First-principles data

4H-silicon carbide, calcium incorporated on the silicon sublattice (CaSi), 4H polytype, charge +1, spin 3/2, on the quasi-cubic site of Si, about Cs symmetry, nucleus: Si with 4 C at 1.83 to 1.89 Å, 3.85 Å from the atom with the most spin, mean of 4 alike; HSE06 (remark: a state with opposed spins is lower; the ground state is unsure; the isotropic part lacks core polarization); Si-29 contact hyperfine constant: 7.63 MHz; silicon-29 dipolar hyperfine coupling constant (A∥ − A_iso)/2: -0.20 MHz
diamond cubic silicon (space group Fd-3m), substitutional platinum impurity paired with a substitutional sulfur impurity (PtSi–SSi), charge +1, spin 1/2, about C1 symmetry, nucleus: Si with 4 Si at 2.35 to 2.37 Å, 3.86 Å from the atom with the most spin, mean of 2 alike; HSE06 (remark: the isotropic part lacks core polarization); Si-29 contact hyperfine constant: -36.3 MHz; silicon-29 dipolar hyperfine coupling constant (A∥ − A_iso)/2: -4.73 MHz